- Zr(C2H4)CpCl2 adsorbed on Al-terminated D023-ZrAl3(110): RPBE//rev-vdW-DF2 (remark: the same calculation in rev-vdW-DF2 missed its lab check) formation energy referenced to solid Zr and gas-phase CH<sub>4</sub>, HCl and H<sub>2</sub> 4.49 eV
- bare ruthenium (0001) substrate, band of the C-O stretch of O bonded to C and Ru (the higher in wavenumber of 2 such; one mode per cell) at the reacting site before the step W(CO)5* → W(CO)4* + CO* (earlier: W(CO)6 dissociates at its bond to CO), 1.0 nm² cell: r2SCAN+rVV10 (remark: such values missed their lab check in r2SCAN+rVV10) harmonic frequency 1564 cm-1
- hydroxylated wurtzite ZnO(10-10) bearing terminal OH, bridging OH and H<sub>2</sub>O at 3.0, 3.0 and 3.0 per nm² respectively, F atom (in C5HF6O2; bonded to C; one of 6 alike) of reacted hexafluoroacetylacetone (enol) (split into C5HF6O2 (on Zn) and H (on O)), coverage 0.75 per nm²: r2SCAN ΔSCF on r2SCAN+rVV10 geometries (remark: not checked against measurements; other products may be lower) core-level F 1s binding-energy shift relative to F bonded to C in gaseous Hhfac, a mean over 6 such atoms -1.37 eV, initial-state part of the F 1s shift (relative to F bonded to C in gaseous Hhfac, a mean over 6 such atoms) -0.32 eV, final-state (screening) part of the F 1s shift (relative to F bonded to C in gaseous Hhfac, a mean over 6 such atoms) -1.05 eV
- the reaction SiClI* → SiI* + Cl* on Si-terminated Mo5Si3(110): optB88-vdW//rev-vdW-DF2 (remark: not checked against measurements) reaction energy at infinite separation of the adsorbed species -0.34 eV
- aqueous oxidation of the Si-H bond of Si(SiH3)(CH3)(OH)-H (a cluster model of silicon with carbon) by peracetic acid, 3 further explicit waters, etchant at 1 mol/L, multistep oxidation: ωB97M-V/C-PCM//B3LYP-D4 (remark: this method missed its lab check) Gibbs energy change from the separated reactants to the first intermediate (adduct) at 25 °C 97.7 kJ/mol, Gibbs energy ΔG of the 2nd intermediate (addition complex) relative to the infinitely separated reactants at 25 °C 43.3 kJ/mol, Gibbs energy of the third transition state relative to the separated reactants (H-O forms, Si-H breaks, O-O breaks and H transfer, 25 °C) 115.0 kJ/mol
- hydrogen-passivated Ge(100)-2×1 surface with a single H on every dimer atom, C atom (in CH3; bonded to 3 H, and to Ge of the surface) of the adsorbed product of the step Ge-H* + AlMe2(OiPr) → Ge-Me* + AlHMe(OiPr), coverage 0.78 per nm²: PBEsol ΔSCF on r2SCAN+rVV10 geometries (remark: not checked against measurements; the product may have lower forms) ΔE<sub>B</sub>(C 1s) relative to gaseous Me2AlOiPr (reference C bound to 3 H and Al) -1.00 eV
- HF + Ge(OH)<sub>2</sub>(GeH<sub>3</sub>)(OGeH<sub>3</sub>) → GeH<sub>3</sub>(OH) + GeF(OH)<sub>2</sub>(GeH<sub>3</sub>) (in water), undissociated molecules at 1 mol/L in pure water, no explicit solvent: DLPNO-CCSD(T)/CBS//B3LYP-D4 plus ωB97M-V/SMD solvation (remark: checked against only a few measurements; the continuum hydrates HF too weakly) change in Gibbs energy on reaction at 25 °C -28.6 kJ/mol
- gas-phase ion-pair formation e⁻ + As(OH)(OiPr)2 → As(OH)(OiPr)⁻ + OiPr⁺ (rearranged) + e⁻: r2SCAN-D4//ωB97X-D3(BJ) (remark: not checked against measurements) minimum energy thermochemically required for the reaction at 0 K 8.13 eV
- a-In-Zn-O (cation ratio In:Zn = 1:3), Zn atom (bonded to 4 O; 3.75 Å from the defect) at interstitial H (charge -1; as H on metal; nearest metals Zn at 1.6 Å, Zn at 1.7 Å, Zn at 2.8 Å, Zn at 3.1 Å and Zn at 3.2 Å): DFT (r2SCAN) (remark: not checked against measurements; a learned potential made the glass; usually not the lowest form at this charge; includes a lasting rearrangement of the glass; without the cell's charged background, about 0.2 eV higher per unit of positive charge; with the core hole its sign may differ) initial-state Zn 1s core-level shift (CLS) from the mean Zn binding energy in the defect-free film 0.11 eV, defect-induced initial-state shift in the Zn 1s binding energy of the same atom 0.42 eV
- CHCHC* → CHC* + CH* on the Si-terminated HfSi(210) surface (b < c < a): harmonic transition-state theory on r2SCAN+rVV10//rev-vdW-DF2 (remark: the same calculation in rev-vdW-DF2 missed its lab check on barriers) log10 of the rate constant of the forward reaction in s⁻¹ at 200 °C -4.2, log10 of the rate constant of the forward reaction in s⁻¹ at 300 °C -1.1, log10 of the rate constant of the forward reaction in s⁻¹ at 400 °C 1.2, log10(k<sub>rev</sub>/s⁻¹) at 300 °C, per site at unit coverages 3.3
- bulk InP (F-43m) in which Y substitutes for 6.25% of the In (N_Y = 1.2×10²¹ cm⁻³), periodic array of neutral dopants, at the undoped r2SCAN+rVV10 lattice, no spin-orbit coupling: TASK on r2SCAN geometries (remark: not checked against measurements) electron–dopant scattering potential (rms matrix element × cell volume) for states 1.07 Å⁻¹ apart and 0.81 eV from the band edge 72 eV Å³
- Ni at the Σ9 symmetric tilt GB in fcc Rh with boundary plane (221) and tilt axis [1-10], substituting for Rh, 2.31 solute atoms per nm²: PBEsol + Landauer transport (remark: the same calculation in r2SCAN missed its lab check on pure metals' clean boundaries; what a magnetic solute adds depends strongly on the functional; the functionals differ on the solute's moment; may not be converged; its magnetic state is unsure) additional specific resistance due to the solute 0.042 fΩ m², resistance–area product (RA) 0.449 fΩ m², 1 − T̄ (T̄ = mean electron transmission probability) 50.2 %, area-normalised Landauer conductance, G/A 1.118 ×10¹⁵ S/m²